We ran r²SCAN+rVV10 on the band of the N-C stretch of CH2 bonded to C and N (mixed with the rock of CH3 bonded to C; the 2nd highest in wavenumber of 4 such; one mode per cell) at the reacting site after the step Hf(NEtMe)4 → Hf(NEtMe)3* + NEtMe* on bare beta-Si₃N₄ (0001) (simulation cell of 1.5 nm²) (remark: not checked against measurements; the product may have lower forms) and found that its IIR per cell (E ⊥ surface) is 0.1 km/mol.
When gaseous Mo(C4H6)(CO)2 (name: (butadiene)dicarbonylmolybdenum) is calculated with binary-encounter-Bethe (BEB) theory on Hartree-Fock orbitals with an ωB97M-V threshold (remark: not checked against measurements), the electron-impact total ionization cross section (TICS) at 8 eV is 0.164 Å².